tristrontium magnesium disilicate in C2/c was studied in r2SCAN+U, scaled to measurement, where its energy of Mn²⁺'s emission from r2SCAN+U equals 1.82 eV.